Simulation summary

MnIr (space group P4/mmm), +2.4% biaxial strain in the (001) plane by DFT (PBEsol) => mean density of states in a window of roughly ±0.4 eV centred on E_F 1.012 states/eV per atom, maximum site-projected spin moment 2.338 μ_B, E_strain 17.48 meV atom⁻¹, ⟨σ_∥⟩ (tension positive) 8.746 GPa
Ge2Sc4Se3Te5 (space group R3m) by optB88-vdW => mean density of states in a window of roughly ±0.4 eV centred on E_F 0.824 states/eV per atom
InCuNi (space group P3m1), at 10 GPa by RPBE => mean density of states in a window of roughly ±0.4 eV centred on E_F 0.472 states/eV per atom
HgMn2Te3 (space group I-4m2), spins ferromagnetic by DFT (PBEsol) (remark: doubtful) => mean density of states in a window of roughly ±0.4 eV centred on E_F 0.335 states/eV per atom, DOS spin polarization near E_F -26.67 %
Al2W3Ta3C4 (space group P-3m1) by DFT (PBE) => mean density of states in a window of roughly ±0.4 eV centred on E_F 0.465 states/eV per atom
α-Bi by vdW-DF-C09 (remark: doubtful) => mean density of states in a window of roughly ±0.4 eV centred on E_F 0.187 states/eV per atom
Mo3NbS7Se (space group P3m1), +1% biaxial strain in the (0001) plane by rSCAN (remark: doubtful) => mean density of states in a window of roughly ±0.4 eV centred on E_F 0.186 states/eV per atom
BiAu (space group P3m1) by DFT (PBE) => mean density of states in a window of roughly ±0.4 eV centred on E_F 0.471 states/eV per atom